Computed values

Formula & Space group & Case & Method & Density of states within about 0.4 eV of the Fermi energy [states/eV per atom] \\
\hline
Ge3Sn8C & P3m1, no. 156 & -3% (0001) biaxial strain & AM05 & 0.178 \\